Computed values

crystal, space group, method, remark, mixing enthalpy with respect to P4/nmm HfSiS and P4/nmm HfSiTe [meV/atom]
Hf2Si2TeS, P4mm, rev-vdW-DF2, doubtful: it includes the strain energy of another functional's geometry, 35.34